r²SCAN gives Mn6Mo2W [#69] (remark: doubtful) a mean interatomic distance between tungsten and its 14 nearest neighbouring atoms of 2.823 Å.